Relaxed structures from a DFT study of RhCl adsorbed on Al/Rh-terminated RhAl(110) precovered with 7.9 CH per nm²

They can include metastable forms and reference structures, such as a clean host or a free molecule. Learned potentials proposed many of the starting structures, and made any amorphous part.

A slab (Al32C8ClH8Rh33), relaxed in rev-vdW-DF2 with the first 32 atoms held:
82
Lattice="10.3569 0 0 -3.4523 9.7646 0 0 0 22.5" pbc="T T F"
Rh 0.863 1.221 6
Al 3.452 1.221 6
Rh 6.042 1.221 6
Al 8.631 1.221 6
Al 0 3.662 6
Rh 2.589 3.662 6
Al 5.178 3.662 6
Rh 7.768 3.662 6
Rh -0.863 6.103 6
Al 1.726 6.103 6
Rh 4.315 6.103 6
Al 6.905 6.103 6
Al -1.726 8.544 6
Rh 0.863 8.544 6
Al 3.452 8.544 6
Rh 6.042 8.544 6
Al 0 0 8.114
Rh 2.589 0 8.114
Al 5.178 0 8.114
Rh 7.768 0 8.114
Rh -0.863 2.441 8.114
Al 1.726 2.441 8.114
Rh 4.315 2.441 8.114
Al 6.905 2.441 8.114
Al -1.726 4.882 8.114
Rh 0.863 4.882 8.114
Al 3.452 4.882 8.114
Rh 6.042 4.882 8.114
Rh -2.589 7.324 8.114
Al 0 7.324 8.114
Rh 2.589 7.324 8.114
Al 5.179 7.324 8.114
Rh 2.583 3.674 10.137
Rh 4.319 6.078 10.139
Rh 0.878 1.24 10.242
Al 3.438 1.225 10.239
Al 8.614 1.255 10.238
Al 5.151 3.654 10.229
Al 1.758 6.093 10.218
Al 6.895 6.129 10.225
Al -1.713 8.518 10.182
Rh 0.908 8.53 10.246
Al 3.479 8.543 10.225
Rh 6.052 8.53 10.174
Rh 6.024 1.234 10.252
Al 0.008 3.626 10.26
Rh 7.761 3.675 10.287
Rh -0.845 6.073 10.275
Al 6.874 9.696 12.179
Rh 4.152 2.464 12.257
Rh 0.976 4.674 12.316
Al 3.527 4.951 12.326
Rh 6.005 5.106 12.297
Rh 2.839 7.324 12.291
Rh -0.877 9.578 12.268
Rh 4.414 9.681 12.339
Al 6.617 2.643 12.438
Al 8.651 4.821 12.383
Al 0.295 7.159 12.382
Al 5.068 0.11 12.484
Rh -2.48 7.269 12.473
Rh 9.502 2.283 12.573
Al 1.663 1.924 13.17
C 2.587 3.579 13.387
C 4.475 6.275 13.492
C 7.817 1.619 13.551
C -0.437 4.032 13.643
C 2.919 8.941 13.597
C 7.366 5.693 13.662
Al 5.513 7.886 13.681
C -1.047 8.126 13.729
C 0.154 1.395 14.292
Rh -2.641 9.232 14.332
H 2.814 3.883 14.425
H 4.182 5.861 14.478
H 7.863 1.447 14.635
H -0.502 7.77 14.629
H -0.24 3.955 14.72
H 3.045 8.841 14.684
H 7.264 5.734 14.755
H -0.451 1.609 15.183
Cl 5.92 8.54 15.855

A slab (Al32C8ClH8Rh33), relaxed in rev-vdW-DF2 with the first 32 atoms held:
82
Lattice="10.3569 0 0 -3.4523 9.7646 0 0 0 22.5" pbc="T T F"
Rh 0.863 1.221 6
Al 3.452 1.221 6
Rh 6.042 1.221 6
Al 8.631 1.221 6
Al 0 3.662 6
Rh 2.589 3.662 6
Al 5.178 3.662 6
Rh 7.768 3.662 6
Rh -0.863 6.103 6
Al 1.726 6.103 6
Rh 4.315 6.103 6
Al 6.905 6.103 6
Al -1.726 8.544 6
Rh 0.863 8.544 6
Al 3.452 8.544 6
Rh 6.042 8.544 6
Al 0 0 8.114
Rh 2.589 0 8.114
Al 5.178 0 8.114
Rh 7.768 0 8.114
Rh -0.863 2.441 8.114
Al 1.726 2.441 8.114
Rh 4.315 2.441 8.114
Al 6.905 2.441 8.114
Al -1.726 4.882 8.114
Rh 0.863 4.882 8.114
Al 3.452 4.882 8.114
Rh 6.042 4.882 8.114
Rh -2.589 7.324 8.114
Al 0 7.324 8.114
Rh 2.589 7.324 8.114
Al 5.179 7.324 8.114
Rh 0.888 1.209 10.217
Al 3.432 1.225 10.225
Al 8.61 1.248 10.198
Al 0.017 3.616 10.24
Rh 2.602 3.68 10.151
Al 5.165 3.671 10.216
Al 1.752 6.079 10.21
Rh 4.305 6.086 10.152
Al 6.891 6.124 10.226
Al -1.699 8.523 10.207
Al 3.501 8.539 10.224
Rh 6.065 8.529 10.19
Rh 6.015 1.237 10.27
Rh 7.744 3.687 10.274
Rh -0.841 6.066 10.271
Rh 0.906 8.535 10.273
Al 6.912 9.719 12.209
Rh 4.085 2.445 12.29
Rh 0.948 4.668 12.321
Rh 5.963 5.099 12.291
Rh 2.824 7.306 12.308
Rh -0.787 2.322 12.399
Al -1.707 4.828 12.408
Al 3.465 4.886 12.385
Al 0.24 7.15 12.362
Rh -2.531 7.312 12.447
Rh -0.794 9.624 12.433
Al 1.812 9.744 12.413
Rh 4.446 9.719 12.35
Al 6.605 2.646 12.468
Al 1.441 1.904 13.413
C 7.927 1.7 13.524
C 2.501 3.514 13.501
C 4.458 6.255 13.495
C 4.038 0.919 13.624
C -0.433 3.917 13.64
C 7.363 5.686 13.642
C 3.119 8.843 13.636
Al 5.499 7.885 13.678
C -1.229 8.165 13.811
Rh -2.615 9.382 14.413
H 2.75 3.87 14.519
H 4.169 5.839 14.482
H 8.066 1.574 14.605
H -0.63 7.709 14.63
H 3.899 1.014 14.709
H -0.322 3.882 14.732
H 7.229 5.752 14.731
H 3.15 8.78 14.733
Cl 5.978 8.538 15.857

A slab (Al32C8ClH8Rh33), relaxed in rev-vdW-DF2 with the first 32 atoms held:
82
Lattice="10.3569 0 0 -3.4523 9.7646 0 0 0 22.5" pbc="T T F"
Rh 0.863 1.221 6
Al 3.452 1.221 6
Rh 6.042 1.221 6
Al 8.631 1.221 6
Al 0 3.662 6
Rh 2.589 3.662 6
Al 5.178 3.662 6
Rh 7.768 3.662 6
Rh -0.863 6.103 6
Al 1.726 6.103 6
Rh 4.315 6.103 6
Al 6.905 6.103 6
Al -1.726 8.544 6
Rh 0.863 8.544 6
Al 3.452 8.544 6
Rh 6.042 8.544 6
Al 0 0 8.114
Rh 2.589 0 8.114
Al 5.178 0 8.114
Rh 7.768 0 8.114
Rh -0.863 2.441 8.114
Al 1.726 2.441 8.114
Rh 4.315 2.441 8.114
Al 6.905 2.441 8.114
Al -1.726 4.882 8.114
Rh 0.863 4.882 8.114
Al 3.452 4.882 8.114
Rh 6.042 4.882 8.114
Rh -2.589 7.324 8.114
Al 0 7.324 8.114
Rh 2.589 7.324 8.114
Al 5.179 7.324 8.114
Al 3.428 1.214 10.228
Al 8.601 1.247 10.201
Al 0.001 3.648 10.197
Rh 2.603 3.656 10.172
Al 5.158 3.672 10.207
Al 1.748 6.081 10.213
Rh 4.291 6.085 10.162
Al 6.894 6.153 10.207
Al -1.697 8.537 10.207
Rh 0.89 8.506 10.232
Al 3.476 8.543 10.199
Rh 0.85 1.234 10.256
Rh 6.015 1.228 10.265
Rh 7.741 3.705 10.252
Rh -0.839 6.083 10.268
Rh 6.028 8.564 10.259
Rh 4.131 2.418 12.32
Rh 0.911 4.674 12.265
Rh 5.99 5.095 12.259
Rh 2.772 7.38 12.275
Al 1.585 9.649 12.316
Al 10.342 0.036 12.432
Rh 7.838 0.066 12.41
Rh 9.405 2.415 12.407
Al 6.774 2.683 12.385
Al -1.736 4.94 12.384
Al 3.451 4.894 12.413
Rh -2.579 7.458 12.383
Rh -0.935 9.751 12.388
Al 0.284 7.086 12.48
Al 1.482 2.156 12.725
Al 5.429 7.678 12.852
C 2.502 3.558 13.479
C 4.4 6.229 13.482
C -0.477 4.06 13.622
C 7.335 5.838 13.605
C -0.99 8.037 13.582
C 3.903 0.913 13.744
C 2.987 8.876 13.683
C 8.121 1.587 13.821
Rh 6.068 1.134 14.069
H 4.255 6.001 14.549
H 2.637 3.715 14.559
H 3.421 1.147 14.702
H -0.329 3.965 14.704
H 7.189 5.87 14.691
H -1.104 8.154 14.667
H 3.212 8.485 14.687
H 8.584 1.562 14.818
Cl 5.553 2.827 15.605

A slab (Al32C8ClH8Rh33), relaxed in rev-vdW-DF2 with the first 32 atoms held:
82
Lattice="10.3569 0 0 -3.4523 9.7646 0 0 0 22.5" pbc="T T F"
Rh 0.863 1.221 6
Al 3.452 1.221 6
Rh 6.042 1.221 6
Al 8.631 1.221 6
Al 0 3.662 6
Rh 2.589 3.662 6
Al 5.178 3.662 6
Rh 7.768 3.662 6
Rh -0.863 6.103 6
Al 1.726 6.103 6
Rh 4.315 6.103 6
Al 6.905 6.103 6
Al -1.726 8.544 6
Rh 0.863 8.544 6
Al 3.452 8.544 6
Rh 6.042 8.544 6
Al 0 0 8.114
Rh 2.589 0 8.114
Al 5.178 0 8.114
Rh 7.768 0 8.114
Rh -0.863 2.441 8.114
Al 1.726 2.441 8.114
Rh 4.315 2.441 8.114
Al 6.905 2.441 8.114
Al -1.726 4.882 8.114
Rh 0.863 4.882 8.114
Al 3.452 4.882 8.114
Rh 6.042 4.882 8.114
Rh -2.589 7.324 8.114
Al 0 7.324 8.114
Rh 2.589 7.324 8.114
Al 5.179 7.324 8.114
Rh 0.877 1.238 10.217
Al 3.437 1.213 10.198
Al 8.616 1.24 10.187
Al 0.009 3.642 10.222
Rh 2.586 3.668 10.163
Al 5.153 3.66 10.242
Al 1.761 6.092 10.217
Rh 4.323 6.066 10.182
Al 6.899 6.121 10.243
Al -1.714 8.532 10.18
Rh 0.909 8.533 10.234
Al 3.483 8.537 10.219
Rh 6.048 8.526 10.194
Rh 6.017 1.247 10.28
Rh 7.735 3.688 10.306
Rh -0.846 6.075 10.273
Al 6.872 9.731 12.197
Rh 4.105 2.494 12.315
Rh 0.927 4.684 12.309
Al 0.261 7.188 12.349
Rh 2.812 7.346 12.295
Rh -0.821 9.602 12.255
Rh -0.789 2.347 12.405
Al 6.801 2.489 12.407
Al -1.708 4.881 12.426
Al 3.426 4.966 12.41
Rh 5.929 5.123 12.436
Rh -2.52 7.37 12.436
Rh 4.408 9.752 12.36
Al 5.075 0.09 12.472
Al 1.539 1.904 13.177
C 5.479 3.42 13.526
C 2.503 3.545 13.467
C 8.121 1.573 13.613
C -0.436 3.965 13.647
C 4.41 6.318 13.559
C 2.913 8.95 13.612
C 7.375 5.798 13.661
Al 5.485 7.928 13.673
C -1.133 8.224 13.755
Rh -2.53 9.434 14.35
H 2.688 3.836 14.518
H 5.247 3.566 14.59
H 4.117 5.929 14.556
H -0.548 7.757 14.578
H 8.151 1.54 14.709
H -0.288 3.894 14.732
H 3.052 8.831 14.695
H 7.29 5.859 14.756
Cl 6.042 8.615 15.814

A slab (Al32C8ClH8Rh33), relaxed in rev-vdW-DF2 with the first 32 atoms held:
82
Lattice="10.3569 0 0 -3.4523 9.7646 0 0 0 22.5" pbc="T T F"
Rh 0.863 1.221 6
Al 3.452 1.221 6
Rh 6.042 1.221 6
Al 8.631 1.221 6
Al 0 3.662 6
Rh 2.589 3.662 6
Al 5.178 3.662 6
Rh 7.768 3.662 6
Rh -0.863 6.103 6
Al 1.726 6.103 6
Rh 4.315 6.103 6
Al 6.905 6.103 6
Al -1.726 8.544 6
Rh 0.863 8.544 6
Al 3.452 8.544 6
Rh 6.042 8.544 6
Al 0 0 8.114
Rh 2.589 0 8.114
Al 5.178 0 8.114
Rh 7.768 0 8.114
Rh -0.863 2.441 8.114
Al 1.726 2.441 8.114
Rh 4.315 2.441 8.114
Al 6.905 2.441 8.114
Al -1.726 4.882 8.114
Rh 0.863 4.882 8.114
Al 3.452 4.882 8.114
Rh 6.042 4.882 8.114
Rh -2.589 7.324 8.114
Al 0 7.324 8.114
Rh 2.589 7.324 8.114
Al 5.179 7.324 8.114
Rh 0.863 1.243 10.208
Al 3.468 1.234 10.207
Rh 6.085 1.19 10.202
Al 8.648 1.225 10.205
Al 5.171 3.642 10.207
Al 0.011 3.651 10.199
Rh 2.593 3.659 10.223
Al 1.74 6.096 10.199
Rh 4.294 6.095 10.207
Al 6.887 6.102 10.196
Al 3.454 8.526 10.205
Al -1.732 8.561 10.196
Rh 7.795 3.675 10.276
Rh -0.86 6.1 10.261
Rh 0.859 8.513 10.276
Rh 6.047 8.54 10.262
Rh 4.372 2.401 12.219
Al 6.906 2.572 12.344
Rh 1.006 4.781 12.342
Rh 6.017 5 12.29
Rh -0.982 9.747 12.289
Al 1.605 9.72 12.341
Rh 4.371 9.726 12.347
Rh -0.761 2.356 12.425
Al -1.701 4.858 12.398
Rh -2.588 7.322 12.389
Al 0.031 7.308 12.399
Rh 2.703 7.256 12.425
Al 1.927 2.498 12.565
Al 3.466 4.675 12.565
Al 5.3 7.459 12.565
Al 6.818 9.605 12.563
C 0.907 1.179 13.534
C 4.367 6.077 13.535
C -0.395 4.002 13.603
C 7.349 5.73 13.635
C 1.274 6.362 13.603
C -1.228 8.249 13.634
C 8.167 1.553 13.734
C 2.989 8.868 13.734
Rh 6.226 1.085 14.154
H 0.919 1.169 14.635
H 4.377 6.069 14.636
H 8.643 1.438 14.721
H -0.285 3.911 14.691
H 7.2 5.809 14.719
H 1.398 6.287 14.69
H -1.352 8.366 14.718
H 3.259 8.458 14.721
Cl 4.729 2.107 15.537
